With HSE06, we obtain for ScHf3Pt2 (Pmc21, #26) a calculated Eg of 0.00 eV.
Calculations on a neutral vacant tin site in RbSnBi (P63mc, #186) (calculated in a cell of 24 atoms) with r²SCAN yield an average outward movement of the atoms coordinating the defect site of -0.131 Å and a largest displacement of a host atom of 0.138 Å.
With r²SCAN+rVV10, we obtain for PtTeSeS3 (P-1, #2) an average distance d_avg from S to the 3 nearest atoms of 2.553 Å.
Calculations on Zr2N2O (I4/mmm) with PBEsol (remark: doubtful: it relaxed to a cell whose proportions differ from the given one's by over 8%) yield a mean atomic volume of 17.6 Å3/atom.
Calculations on a neutral Mg-on-Si antisite in a sheet of MgSnSi2O6 (30-atom cell) with revTPSS yield a total spin magnetic moment of the cell of 2 μ_B and a largest atomic spin magnetic moment of 0.224 μ_B.
Calculations on TiAuAl2 (P4/mmm, #123) with r²SCAN yield an electronic density of states near the Fermi level (within about 0.4 eV) of 0.451 states/eV per atom.
With HSE06, we obtain for a neutral native gallium interstitial in In6GaSb7 (P1, #1) (calculated in a cell of 28 atoms) a calculated maximum gap around the Fermi energy of 0.405 eV and a calculated E_gap (HOMO-LUMO) of 0.000 eV.
With LDA, we obtain for rhodium replacing platinum in Sr3ZnPtO6 (R-3c, #167) (1 in every 4 substituted) a total spin magnetic moment of the cell of 1 μ_B and a largest atomic spin magnetic moment of 0.477 μ_B.